Simulation summary

## trigonal Zn2Ti (P-3m1)
DFT-PBEsol results
density of states within about 0.2 eV of the Fermi energy: 0.587 states/eV per atom
free-carrier plasma energy averaged over all directions: 2.872 eV
ab-plane unscreened plasma frequency: 3.047 eV
Drude plasma energy ħω_p along the c axis: 2.483 eV
direction-averaged ρλ: 18.35 10⁻¹⁶ Ω m²
ab-plane ρ × λ: 16.42 10⁻¹⁶ Ω m²

## tetragonal FeMnSe2 (P-4m2)
LDA+SOC results
density of states within about 0.2 eV of the Fermi energy: 0.949 states/eV per atom
largest local magnetic moment (spin contribution): 1.761 μB
largest orbital moment magnitude on any atom: 0.048 μB

## tetragonal Cu4Mo (I4/m)
DFT (LDA) results
density of states within about 0.2 eV of the Fermi energy: 0.833 states/eV per atom

## Ba2CaNbO6 (C2/m), -4.5% uniaxial strain along [100]
DFT-HSE06 results
density of states within about 0.2 eV of the Fermi energy: 0.599 states/eV per atom
E(ε) − E(0): 11.95 meV atom⁻¹
uniaxial normal stress (compression negative): -6.479 GPa

## tetragonal CuIr2Ta (I4/mmm), +1.6% biaxial strain in the (001) plane, other dimensions held
DFT-r2SCAN results
density of states within about 0.2 eV of the Fermi energy: 0.469 states/eV per atom
mean Fermi velocity ⟨vF⟩: 5.678 10⁵ m/s
E(ε) − E(0): 12.69 meV atom⁻¹
mean in-plane stress σ∥ (positive = tensile): 8.500 GPa

## orthorhombic Ru2MoNb3 (Cmmm)
DFT (LDA) results
density of states within about 0.2 eV of the Fermi energy: 0.797 states/eV per atom

## tetragonal Zn2RuNb (P4/mmm)
HISS+SOC results
density of states within about 0.2 eV of the Fermi energy: 0.428 states/eV per atom
mean Fermi velocity ⟨vF⟩: 6.698 10⁵ m/s

## trigonal Ga3PtSc2 (P3m1)
DFT-r2SCAN results
density of states within about 0.2 eV of the Fermi energy: 0.524 states/eV per atom

## orthorhombic Ti2O (Pnnm)
DFT-PBEsol results
density of states within about 0.2 eV of the Fermi energy: 0.395 states/eV per atom
free-carrier plasma energy averaged over all directions: 2.661 eV
direction-averaged ρλ: 23.21 10⁻¹⁶ Ω m²

## rhombohedral Zr2B (R-3m)
DFT (LDA) results
density of states within about 0.2 eV of the Fermi energy: 0.602 states/eV per atom

## rhombohedral Al3PtLu2 (R-3m)
DFT-PBEsol results
density of states within about 0.2 eV of the Fermi energy: 0.581 states/eV per atom
Hill shear modulus: 66.73 GPa
Young's modulus (Voigt–Reuss–Hill average): 167.1 GPa
second-order elastic constant C11: 197.1 GPa
second-order elastic constant C12: 65.28 GPa
second-order elastic constant C13: 67.60 GPa

## tetragonal AlAgMg4 (I422)
WC results
density of states within about 0.2 eV of the Fermi energy: 0.406 states/eV per atom

## orthorhombic AuV5 (Cmmm)
r2SCAN+SOC results
density of states within about 0.2 eV of the Fermi energy: 0.878 states/eV per atom

## cubic GaRhFeZr (F-43m), at 6 GPa
DFT-PBEsol results
density of states within about 0.2 eV of the Fermi energy: 0.147 states/eV per atom

## hexagonal CoTiSi (P-62m), +2.4% uniaxial strain along [11-20], other dimensions held
rSCAN results
density of states within about 0.2 eV of the Fermi energy: 0.706 states/eV per atom

## hexagonal SnNi (P63/mmc), -0.75% uniaxial strain along [0001]
WC results
density of states within about 0.2 eV of the Fermi energy: 0.510 states/eV per atom
mean Fermi velocity ⟨vF⟩: 7.145 10⁵ m/s